Calculated properties

compound & system & method & remark & Hirshfeld atomic charge of S [e] & net Hirshfeld spin population at the S site \\
\hline
gaseous S(NMe2)2⁻ & doublet, in loosely held pieces, anion of: bis(dimethylamido)sulfur & ωB97X-D3(BJ) & the ion is at best metastable & -0.50 & 0.03 \\